crystal & symmetry & case & theory & result & lab value \\
\hline
Pd3Fe & P63/mmc & - & DFT (LDA) & electronic DOS in a window of about ±0.2 eV centered on the Fermi energy 0.687 states/eV per atom; spin polarisation near the Fermi level -51.78 %; maximum spin magnetic moment on a single atom 3.293 Bohr magnetons & Pd3Fe (Pm-3m): ordered moment = 2.86 μB (for Fe, ordered alloy, neutron diffraction) \\
TaWS2Se2 & - & 2D slab & DFT-PBEsol & electronic DOS in a window of about ±0.2 eV centered on the Fermi energy 0.520 states/eV per atom & - \\
Ag2Cu2CrTe4 & C2/m & lattice parameters set to Na2Cu2CrTe4 values & DFT-PBEsol & electronic DOS in a window of about ±0.2 eV centered on the Fermi energy 0.310 states/eV per atom; spin polarisation near the Fermi level 21.72 %; maximum spin magnetic moment on a single atom 3.109 Bohr magnetons & - \\
Sn2GeSi & P-6m2 & - & DFT (LDA) & electronic DOS in a window of about ±0.2 eV centered on the Fermi energy 0.039 states/eV per atom & - \\